DFT (r2SCAN) predicts that Mg3Zn2O5 (R-3m) (-3% uniaxial strain along [1-100], other dimensions held) has a calculated direct band gap of 3.207 eV.
revPBE+D3 predicts that rhombohedral ordered Mg0.5Zn0.5O (R3m) (-2.4% equibiaxial strain in (0001)) has an elastic strain energy of 10.05 meV per atom and a mean in-plane stress (negative in compression) of -5.495 GPa.
DFT (PBE) gives tetragonal La2CrO6 (lanthanum chromium oxide) (I-42m) (-0.5% equibiaxial strain in (001)) a strain perpendicular to the (001) plane of 0.536 %.
DFT (PBEsol) gives tetragonal Cd2HgTe3 (cadmium mercury telluride) (I-4m2) (-0.8% equibiaxial strain in (001)) a strain perpendicular to the (001) plane of 1.103 %.
DFT (PBEsol) gives CrTeO6 (P4mm) (at 10 GPa) a cell volume per atom of 12.2 Å^3/atom.
HSE06@PBE predicts that wurtzite cadmium monosulfide (P6_3mc) (+1.2% equibiaxial strain in (11-20)) has a calculated E_gap of 2.01 eV. When unstrained CdS (wurtzite, P63mc) is measured, the band gap is 2.42 eV (at Γ).
MACE-MPA-0+D3(BJ) (machine-learned potential) gives trigonal Ga2AlN3 (gallium aluminum nitride) (P3m1) (+3% equibiaxial strain in (0001)) a lowest zone-center optical phonon frequency (negative if imaginary) of 116.1 cm⁻¹.
revTPSS gives tetragonal KLaSn2O6 (potassium lanthanum tin oxide) (P4/mmm) a calculated E_gap of 1.72 eV.
PET-OMat-S (machine-learned potential) gives orthorhombic intermetallic MnFeNi2 (Pmmm) (-1% equibiaxial strain in (001)) (remark: doubtful: it relaxed to a cell whose proportions differ from the given one's by over 8%) an elastic strain energy of 2.135 meV per atom and a mean in-plane stress (negative in compression) of -2.892 GPa.
DFT (PBEsol) gives rhombohedral ordered NiGe0.125Si0.875 (R3) a ΔEf of -0.46 eV/atom.
SCAN predicts that trigonal HfTaMoC3 (hafnium tantalum molybdenum carbide) (P-3m1) (P = 5 GPa) has a near-Fermi-level density of states (DOS, window half-width ≈ 0.4 eV) of 0.330 states/eV per atom.
DFT (PBE) predicts that tetragonal SnZnSeTe (P4/mmm) has a cell volume per atom of 26.2 Å^3/atom.